Formula	Space group	Case	Theory	Remark	Result	measured
CoPtNi2 intermetallic	P4mm, #99	-	PBE	-	lattice parameter a 2.635 angstrom; lattice constant c 7.057 angstrom; mass per unit volume 12.59 g/cc; average nearest-neighbour interatomic distance 2.521 angstrom	-
LaRbAsCl	R3m, #160	-0.5% equibiaxial strain in (0001)	HSE06@PBE	-	calculated Eg (direct) 2.579 eV	-
silver bismuth gallium oxide (Ag2BiGaO4)	P-3m1, #164	-	r2SCAN	-	enthalpy of formation -1.0 eV atom⁻¹	-
Mg10Al3Sn intermetallic	Cm, #8	-	PBE	-	mass per unit volume 2.385 g/cc; average nearest-neighbour interatomic distance 2.892 angstrom; lattice parameter a 15.75 angstrom; lattice parameter b 6.070 angstrom; lattice constant c 7.234 angstrom; ∠(a, c) of the conventional cell 117.0 degrees	-
Hf2ZrSiO8	C222	-	r2SCAN	doubtful	hole effective mass mh* harmonically averaged over directions 2.985 m_e	-
yttrium niobium oxide (YNbO4)	P2/c, #13	+2% equibiaxial strain in (010)	RPBE	-	strain energy per atom 8.275 meV/atom; mean in-plane normal stress in the tension-positive convention 4.914 GPa	-
ordered TiSe0.5Te1.5	-	ultrathin sheet, using the Mo2SeTe3 cell parameters	PBE	doubtful	vacuum work function 4.9 eV	-
sodium nickel vanadium oxide (Na2NiVO4)	C2/m, #12	-	PBE	-	net spin moment 0.4 μB/atom	-
Au3In3N2Sb2	P4mm	at 0.5 GPa	PBEsol	-	volume strain εV -0.763 %	-
ordered In0.5Al0.5Sb	Pmn21, #31	-1.5% equibiaxial strain in (100)	PBEsol	-	distance from In to its farthest first-shell neighbor 2.800 angstrom; ε⊥ (normal to the (100) plane) 1.175 %	-
ordered Mg0.5Zn0.5O	P3m1, #156	-	vdW-DF-cx	-	enthalpy of formation -2.2 eV atom⁻¹	-
LiCaAgAl intermetallic	F-43m, #216	-	PBE	-	calculated band gap Eg 0.0 eV	-
LaYO3	P3m1	-1.2% biaxial strain in the (0001) plane	PBEsol	-	strain energy per atom 3.664 meV/atom; mean in-plane normal stress in the tension-positive convention -3.270 GPa	-
CoLaO2Se	Pmm2, #25	-	PBEsol	-	enthalpy of formation -1.9 eV atom⁻¹	-
PtNi2Fe3 intermetallic	P3m1, #156	-	EAM (force field)	without LO-TO splitting	highest Γ-point phonon frequency 299 1/cm	-
barium titanium tin oxide (Ba2TiSnO6)	P4/mmm, #123	-	PBE	-	volume 14 Å^3/atom	-
NiPt2 intermetallic	Fm-3m, #225	-	PBE	without LO-TO splitting	highest Γ-point phonon frequency 263 1/cm	-
ordered W0.75Mo0.25S2	P-6m2, #187	-1.5% equibiaxial strain in (0001)	PET-MAD-S 1.6+D3(BJ) (machine-learned potential)	-	strain energy per atom 8.239 meV/atom; mean in-plane normal stress in the tension-positive convention -4.947 GPa	-
wurtzite AlN	-	-	PBE+D2	-	calculated Eg (direct) 4.129 eV	band gap = 6.02 eV (wurtzite, 298 K)
ZrTi3O8	P2	-1.6% uniaxial strain along [001]	PBE	-	calculated Eg (direct) 2.852 eV	-
Cu2NiSn intermetallic	Amm2, #38	uniaxial strain ∥ [010]: +2.4%	revTPSS	-	DOS within ~0.2 eV of EF 0.444 states/eV per atom	-
zinc-blende AlP	F-43m	+3.6% uniaxial strain along [110], other dimensions held	r2SCAN	doubtful: the result may have an error that comes from the set-up or the analysis	average electron effective mass 0.34 m_e	-
ordered W0.5Mo0.5O3	Pm, #6	uniaxial strain ∥ [010]: +1.2%	PBE0@PBE	-	calculated Eg (direct) 4.507 eV	-
hafnium tin oxide (HfSnO4)	Cmmm, #65	uniaxial strain ∥ [001]: +1%	revTPSS	-	calculated Eg (direct) 2.205 eV	-